Calculated properties

crystal; space group; functional; remark; formation energy [eV/atom]; experiment
Pd5Au2Cu; #139; HSE06 hybrid DFT; -; -0.13; -
Ga2Te3; Cc; PET-OMAD-S (machine-learned potential); -; -0.27; Ga2Te3 (α, F-43m): formation enthalpy -239 kJ/mol
Ca3SeSi3; #65; vdW-DF-C09; -; -0.48; -
HfAl5; Cmmm; vdW-DF3-opt2; -; -0.20; -
Ta3Ru; #223; DFT-LDA; -; -0.24; -
Ga5P2As3; I-4m2; r2SCAN-L; -; -0.44; -
CdHgZnSe3; #8; rVV10; doubtful: it includes the strain energy of another functional's geometry; -0.41; -
FrRbTiCl6; #216; HSE06 hybrid DFT; -; -1.97; -
In3Ga3Se2STe3; #1; r2SCAN meta-GGA; doubtful: it includes the strain energy of another functional's geometry; -0.50; -
ZrSiC2; #31; DFT (PBEsol); -; -0.21; -
PdIrGeSi; #99; DFT (PBEsol); -; -0.31; -
K4Li4TeSe3; #6; optPBE-vdW; -; -1.22; -
CaCP2; R-3m; DFT (PBEsol); -; 0.03; -
Ba2Sr2In3GaAl4; I4mm; DFT (PBEsol); -; -0.36; -
NaIn2I3; #71; r2SCAN+rVV10; -; -0.99; -
AuInSn2; #99; DFT (PBEsol); -; -0.07; -